Simulation summary

crystal & space group & system & functional & result \\
\hline
IrCuAl2 (110) surface & P4/mmm & film 8.4 angstroms in thickness & PET-MAD-S 1.6 (machine-learned potential) & surface energy per unit area 1.68 J/m^2 \\
TiH2 & - & film, in (111) orientation,, about 8 Å thick, with fluorine in place of the outermost hydrogen & PBE & WF 4.06 eV \\